Calculated properties

Compound  Space group  Case  Functional  Remark  Result  experimental value
BeMgSn2P4  I-42m  with the lattice vectors of BeMgSn2As4  PET-OMat-S+D3(BJ) (machine-learned potential)  -  lowest optical-branch frequency at the BZ center (negative for an imaginary mode) 92.93 cm^-1  -
InCu3O2  R-3m  under 10 GPa pressure  BLYP  -  density of states within about 0.2 eV of the Fermi energy 0.117 states/eV per atom  -
La3YS8  P1  -  r²SCAN  -  B0 67 GPa  -
PtPd3  Pmm2  -  r²SCAN  -  density of states within about 0.2 eV of the Fermi energy 2.036 states/eV per atom; mean magnitude of the group velocity on the Fermi surface 2.319 10⁵ m/s; isotropically averaged Drude plasma energy 5.851 eV; bulk resistivity × MFP, directional mean 5.162 10⁻¹⁶ Ω m²  -
ScAlN2  R-3m  +3% biaxial strain parallel to (0001), zero out-of-plane strain  r²SCAN  -  computed Eg 0.91 eV  -
HfZrMoCo  P4mm  -  r²SCAN  -  density of states within about 0.2 eV of the Fermi energy 0.846 states/eV per atom; mean magnitude of the group velocity on the Fermi surface 3.854 10⁵ m/s; spin polarisation in the vicinity of the Fermi level -4.36 %; maximum site-projected spin moment 1.264 μB  -
SrAuCuGe2  I-4m2  +1.5% (001) biaxial strain  HSE12  -  computed Eg 0.00 eV  -
gallium oxide  R3m  -  PBEsol  -  computed minimum direct band gap 1.953 eV  Ga2O3 (β, monoclinic, C2/m): smallest direct gap 4.76 eV
TiNbGe  I4/mmm  -  PBEsol  -  bulk resistivity × MFP, directional mean 12.92 10⁻¹⁶ Ω m²; ρλ figure of merit for basal-plane transport 11.50 10⁻¹⁶ Ω m²; ρλ product along [001] 17.14 10⁻¹⁶ Ω m²; relative energy vs. the P-62m polymorph 45.89 meV per atom; isotropic Poisson ratio (VRH) 0.369  -
Zr3Nb3Ir2  Pmm2  with the lattice vectors of Ti3Nb3Ir2  PBEsol  -  density of states within about 0.2 eV of the Fermi energy 0.734 states/eV per atom  -
CoPt8  I4/mmm  -  LDA  -  density of states within about 0.2 eV of the Fermi energy 1.490 states/eV per atom; spin polarisation in the vicinity of the Fermi level -34.56 %; maximum site-projected spin moment 2.005 μB  -
TiNb3Pd8  Immm  -  PBEsol  -  volume per atom 15.4 Å³/atom  -
Na2AcYTe2S2  P2/m  -  r²SCAN  -  D_calc 4.609 g/cm^3; nearest-neighbor distance averaged over all atoms 2.956 Å; a-axis lattice constant 7.613 Å; unit-cell edge length b 4.363 Å; length of lattice vector c 7.692 Å; conventional unit cell angle β 106.1 deg  -
Ag3VS2Te2  Cmm2  -  mBEEF  -  volume per atom 29.4 Å³/atom  -
CoNi3Al2  P2/m  -  vdW-DF  -  magnetization M 0.27 μB/atom  -
Ag2InO4  I41/a  -  SevenNet-0 (machine-learned potential)  -  elastic stiffness c44 30.52 GPa; isotropic Poisson ratio (VRH) 0.349; longitudinal sound velocity vl (polycrystalline) 4.773 km s⁻¹; transverse elastic wave velocity in the polycrystal 2.297 km s⁻¹; ΘD (elastic) 332.1 K  -
In3GaTeSe2S  Cm  -  r2SCAN+D3(BJ)  -  volume per atom 29.4 Å³/atom  -
TaRhNi2  P4/mmm  -  PBEsol  -  enthalpy of formation -0.46 eV/atom  -
Tl3Ga3SeS2Te3  P1  -  r2SCAN+D3(BJ)  -  conduction-band effective mass 0.24 m_0  -
TaNb2Au6  R-3m  -  PBEsol+DMFT  -  maximum long-time d-shell magnetic moment in the paramagnetic phase 0.121 μB; maximum equal-time d-shell moment 1.766 μB; ratio of the quasiparticle effective mass to the band mass 1.083  -
Mg4ZnO5  I4/mmm  at 3 GPa  PBEsol  -  computed minimum direct band gap 3.751 eV  -
CdGaSbTe  R3m  -  optB88-vdW  -  GH 18.15 GPa; E_Hill 46.99 GPa; elastic stiffness c11 63.86 GPa; elastic stiffness c12 24.29 GPa; elastic stiffness c13 23.01 GPa; elastic stiffness c33 75.48 GPa  -
LaZnCu4  F-43m  with the lattice vectors of LaAuCu4  r²SCAN  -  bulk resistivity at room temperature 32.9 μΩ cm  -
RbPN2  Fd-3m  -  PBEsol  without LO-TO splitting  maximum zone-center phonon frequency (no LO-TO splitting) 1272 cm^-1  -
HfZrB4  Pmmm  -  PET-OMAD-S (machine-learned potential)  -  B0 229 GPa  -
RbLaO2  R3m  -  HSE06  -  computed Eg 4.98 eV  -
CsRb3HFBr2  Pm  -  r²SCAN  -  D_calc 3.495 g/cm^3; nearest-neighbor distance averaged over all atoms 3.099 Å; a-axis lattice constant 7.901 Å; unit-cell edge length b 4.521 Å; length of lattice vector c 8.015 Å; conventional unit cell angle β 109.2 deg  -
Ga2NP  P3m1  +1.2% (10-10) biaxial strain  PBEsol  -  volume per atom 15.8 Å³/atom  -
CdMgSeTe  I212121  -  r²SCAN  -  D_calc 4.619 g/cm^3; nearest-neighbor distance averaged over all atoms 2.666 Å; a-axis lattice constant 6.274 Å; unit-cell edge length b 6.280 Å; length of lattice vector c 12.53 Å; Mg-site bond length averaged over the 4 nearest neighbours 2.685 Å  -
Ba3CaS4  Cmmm  -  PBEsol  -  static εr 16.6  -
CrSnGe  I4mm  -  r²SCAN  -  D_calc 8.303 g/cm^3; nearest-neighbor distance averaged over all atoms 2.606 Å; average distance between Sn and its 14 nearest neighbours 2.990 Å; average distance between Ge and its 14 nearest neighbours 2.948 Å  -
1T-vanadium diselenide  -  +2% axial strain along [0001] at fixed cross-section  rVV10  -  density of states within about 0.2 eV of the Fermi energy 0.528 states/eV per atom; mean magnitude of the group velocity on the Fermi surface 2.819 10⁵ m/s; spin polarisation in the vicinity of the Fermi level 6.01 %; maximum site-projected spin moment 0.838 μB; total energy per atom referenced to zero strain 1.071 meV per atom; uniaxial stress (tension positive) 0.787 GPa  -